lanthanum-doped wurtzite Al0.75Sc0.25N (8.33% of cation sites), +2% biaxially strained (0001) film, disorder represented by a single Al32Sc12La4N48 SQS, concerted polarization flip through the flat-layered hexagonal structure by r²SCAN+rVV10 -> mean anion–cation relative displacement 0.987 angstrom, path-averaged dynamical charge of the anion -3.05 e
polar orthorhombic (Pca21) ZrO2 with Sr on 6.25% of the cation sites and compensating vacancies on 3.12% of the O sites, with the dopants filling adjacent cation planes in turn, normal to the polar phase's b axis, stress-free, Zr30Sr2O62 cell, uniform polarization reversal with oxygen crossing the cation planes, through Pbcm by r²SCAN+rVV10 -> mean anion–cation relative displacement 0.695 angstrom, path-averaged dynamical charge of the anion -2.03 e
polar o-phase (Pca21) Hf0.75Zr0.25O2 containing uncompensated O vacancies at a site concentration of 3.12%, cell relaxed to zero stress, single Hf24Zr8O62 SQS, all units switched together through Pbcm, oxygen penetrating the cation planes by r²SCAN+rVV10 -> mean anion–cation relative displacement 0.695 angstrom, path-averaged dynamical charge of the anion -2.04 e
polar orthorhombic (Pca21) ZrO2 with Ce on 3.12% of the cation sites, stress-free, one quasi-random Zr31CeO64 cell, uniform polarization reversal with oxygen crossing the cation planes, through Pbcm by r²SCAN+rVV10 -> mean anion–cation relative displacement 0.707 angstrom, path-averaged dynamical charge of the anion -2.03 e
polar orthorhombic (Pca21) HfO2 with Bi on 12.5% of the cation sites and compensating vacancies on 3.12% of the O sites, cell relaxed to zero stress, single Hf28Bi4O62 SQS, all units switched together through Pbcm, oxygen penetrating the cation planes by r²SCAN+rVV10 -> mean anion–cation relative displacement 0.760 angstrom, path-averaged dynamical charge of the anion -2.09 e
wurtzite Al0.67Sc0.33N with La on 8.33% of the cation sites, (0001) film at -3% biaxial strain, one quasi-random Al28Sc16La4N48 cell, uniform polarization reversal through the layered hexagonal structure by r²SCAN+rVV10 -> mean anion–cation relative displacement 1.248 angstrom, path-averaged dynamical charge of the anion -2.90 e
polar orthorhombic (Pca21) Hf0.5Zr0.5O2 with Mg on 3.12% of the cation sites and compensating vacancies on 1.56% of the O sites, (001) film at 0% biaxial strain, one quasi-random Zr16Hf15MgO63 cell, uniform polarization reversal with oxygen crossing the cation planes, through Pbcm by r²SCAN+rVV10 -> mean anion–cation relative displacement 0.703 angstrom, path-averaged dynamical charge of the anion -2.00 e
polar orthorhombic (Pca21) HfO2 with Fe on 12.5% of the cation sites and compensating vacancies on 3.12% of the O sites, zero stress, single Hf28Fe4O62 SQS, homogeneous polarization switching via the tetragonal phase by r²SCAN+rVV10 -> mean anion–cation relative displacement 0.480 angstrom, path-averaged dynamical charge of the anion -1.94 e
polar orthorhombic (Pca21) ZrO2 with Zn on 6.25% of the cation sites and compensating vacancies on 3.12% of the O sites, stress-free, one quasi-random Zr30Zn2O62 cell, uniform polarization reversal through the tetragonal structure by r²SCAN+rVV10 -> mean anion–cation relative displacement 0.488 angstrom, path-averaged dynamical charge of the anion -1.98 e
polar orthorhombic (Pca21) ZrO2 with Sc on 6.25% of the cation sites and compensating vacancies on 1.56% of the O sites, biaxially strained (-1%) (001) film, single Zr30Sc2O63 SQS, coherent polarization reversal through the tetragonal structure by r²SCAN+rVV10 -> mean anion–cation relative displacement 0.556 angstrom, path-averaged dynamical charge of the anion -2.01 e
Hf0.5Zr0.5O2 (polar orthorhombic, Pca2_1) co-doped with Al on 6.25% and Sc on 6.25% of cation sites, with charge-compensating vacancies on 3.12% of the O sublattice, cell relaxed to zero stress, single Hf14Zr14Al2Sc2O62 SQS, all units switched together through Pbcm, oxygen penetrating the cation planes by r²SCAN+rVV10 (remark: a more distorted form of the stress-free polar phase is lower) -> mean anion–cation relative displacement 0.776 angstrom, path-averaged dynamical charge of the anion -2.03 e
indium-doped wurtzite AlN (8.33% of cation sites), -2% biaxially strained (0001) film, disorder represented by a single Al44In4N48 SQS, concerted polarization flip through the flat-layered hexagonal structure by r²SCAN+rVV10 -> mean anion–cation relative displacement 1.267 angstrom, path-averaged dynamical charge of the anion -2.92 e
polar orthorhombic (Pca21) Hf0.5Zr0.5O2 with Ca on 3.12% of the cation sites and compensating vacancies on 1.56% of the O sites, (111) film, -3% biaxial strain, Zr16Hf15CaO63 SQS cell, homogeneous polarization switching via Pbcm with O crossing the cation planes by r²SCAN+rVV10 -> mean anion–cation relative displacement 0.660 angstrom, path-averaged dynamical charge of the anion -2.01 e
HfO2:Si (Pca2₁, Si on 6.25% of cation sites), (111) film, 0% biaxial strain, Hf30Si2O64 SQS cell, homogeneous polarization switching via Pbcm with O crossing the cation planes by r²SCAN+rVV10 -> mean anion–cation relative displacement 0.813 angstrom, path-averaged dynamical charge of the anion -2.05 e
zinc- and titanium-codoped wurtzite AlN, with 8.33% and 8.33% of cation sites occupied, respectively, zero pressure, single Al40Zn4Ti4N48 SQS realization, uniform (no nucleation or domain walls) switching through the layered hexagonal structure by r²SCAN+rVV10 -> mean anion–cation relative displacement 1.159 angstrom, path-averaged dynamical charge of the anion -2.99 e
polar orthorhombic (Pca21) ZrO2 with Ge on 6.25% of the cation sites, stress-free, one quasi-random Zr30Ge2O64 cell, uniform polarization reversal with the polar and spacer layers swapping roles by r²SCAN+rVV10 -> mean anion–cation relative displacement 0.468 angstrom, path-averaged dynamical charge of the anion -1.94 e
polar orthorhombic (Pca21) ZrO2 with La on 6.25% of the cation sites and compensating vacancies on 1.56% of the O sites, zero external stress, one special quasi-random Zr30La2O63 cell, domain-wall-free switching with interchange of the spacer and polar layers by r²SCAN+rVV10 -> mean anion–cation relative displacement 0.505 angstrom, path-averaged dynamical charge of the anion -1.96 e
Hf0.5Zr0.5O2:Ti (Pca2₁, Ti on 6.25% of cation sites), (001)-oriented film at +1% epitaxial strain, biaxial, one Hf15Zr15Ti2O64 special quasirandom structure, uniform switching in which polar layers become spacers and vice versa by r²SCAN+rVV10 -> mean anion–cation relative displacement 0.528 angstrom, path-averaged dynamical charge of the anion -1.92 e
zinc- and silicon-codoped wurtzite AlN, with 8.33% and 8.33% of cation sites occupied, respectively, zero pressure, single Al40Zn4Si4N48 SQS realization, uniform (no nucleation or domain walls) switching through the layered hexagonal structure by r²SCAN+rVV10 -> mean anion–cation relative displacement 1.190 angstrom, path-averaged dynamical charge of the anion -2.97 e
w-AlN with 6.25% Si and 2.08% compensating vacancies on the cation sublattice, zero pressure, single Al44Si3N48 SQS realization, uniform (no nucleation or domain walls) switching through the layered hexagonal structure by r²SCAN+rVV10 -> mean anion–cation relative displacement 1.180 angstrom, path-averaged dynamical charge of the anion -2.98 e
polar orthorhombic (Pca21) HfO2, (011) film, 0% biaxial strain, homogeneous switching with exchange of the polar and spacer layers by r²SCAN+rVV10 -> mean anion–cation relative displacement 0.572 angstrom, path-averaged dynamical charge of the anion -1.95 e
polar orthorhombic (Pca21) ZrO2 with Yb on 6.25% of the cation sites and compensating vacancies on 1.56% of the O sites, zero external stress, one special quasi-random Zr30Yb2O63 cell, domain-wall-free switching with interchange of the spacer and polar layers by r²SCAN+rVV10 -> mean anion–cation relative displacement 0.530 angstrom, path-averaged dynamical charge of the anion -1.97 e
magnesium- and titanium-codoped wurtzite GaN, with 12.5% and 12.5% of cation sites occupied, respectively, zero pressure, single Ga36Mg6Ti6N48 SQS realization, uniform (no nucleation or domain walls) switching through the layered hexagonal structure by r²SCAN+rVV10 -> mean anion–cation relative displacement 1.240 angstrom, path-averaged dynamical charge of the anion -3.01 e
lithium- and boron-codoped wurtzite ZnO, with 16.7% and 16.7% of cation sites occupied, respectively, zero pressure, single Zn32Li8B8O48 SQS realization, uniform (no nucleation or domain walls) switching through the layered hexagonal structure by r²SCAN+rVV10 -> mean anion–cation relative displacement 1.190 angstrom, path-averaged dynamical charge of the anion -2.00 e